Computed values

Task: estimate the PET-OMAD-S (machine-learned potential) result for Ca2SbTaO6 (R-3) (at 6 GPa).
Answer: softest optical mode frequency at q = 0 (negative if unstable) -52.06 cm-1

Q: What does HSE06+D3 give for C6H16B2Cl4N2 (P-1, no. 2)?
A: The cell volume per atom is 10.0 Å³/atom.

Task: estimate the r2SCAN-L result for ZrSe3 (P2_1/m, no. 11) (+3% biaxial strain in the (001) plane, other dimensions held).
Answer: median photon energy hν for optical transitions 4.146 eV

Q: What does mTASK give for C24H20ClNO2S2 (P-1, no. 2)?
A: The calculated bandgap is 1.14 eV.

Task: estimate the rev-vdW-DF2 result for SnBr2 (P-3m1, no. 164) (on the lattice of GeBr2).
Answer: G_Hill 11.12 GPa, aggregate Young's modulus Y (VRH) 30.17 GPa, C11 49.77 GPa, C12 22.93 GPa and C13 29.43 GPa

Q: What does HSE06@PBE give for Hf3ZrO8 (P-4m2, no. 115) (-2% biaxial strain in the (110) plane)?
A: The calculated bandgap is 6.22 eV.

Q: What does PET-OMAD-S (machine-learned potential) give for MgHgSn2Sb4 (I-4, no. 82)?
A: The G_Hill is 19.07 GPa, the aggregate Young's modulus Y (VRH) is 49.82 GPa, the C11 is 59.97 GPa, the C12 is 35.06 GPa, the C13 is 34.40 GPa and the C33 is 58.39 GPa.

Task: estimate the PBEsol+DMFT result for FeO2Cl (C2/m, no. 12).
Answer: highest long-lived on-site d-electron moment in the paramagnetic (PM) phase 4.756 Bohr magnetons and maximum short-time (τ = 0) d-shell moment 4.778 Bohr magnetons

Q: What does rigid-ion Morse (force field) give for GeSiO4 (Cm) (Cm order with 75% unlike pairs) (remark: doubtful: it relaxed to a cell whose proportions differ from the given one's by over 8%)?
A: The cell volume per atom is 21.1 Å³/atom.

Task: estimate the DFT (LDA) result for HfMo3Se2Te6 (P3m1, no. 156) (remark: doubtful: it includes the strain energy of another functional's geometry).
Answer: heat of formation -0.47 eV per atom

Task: estimate the DFT-PBEsol result for EuMgAl3 (I-4m2, no. 119).
Answer: heat of formation -0.25 eV per atom

Task: estimate the DFT-r2SCAN result for Fr2AsOF5 (I4mm, no. 107) (-0.8% uniaxial strain along [110]).
Answer: electron effective mass m* 0.66 mₑ